DFT results

With HISS, we obtain for Ru_C in cubic diamond (carbon) (net spin 1 μB at charge +1 and 0 μB at charge 0) (remark: this method missed its lab check) a transition level above valence band (+1/0) of 0.42 eV and a transition level below conduction band (+1/0) of 5.60 eV.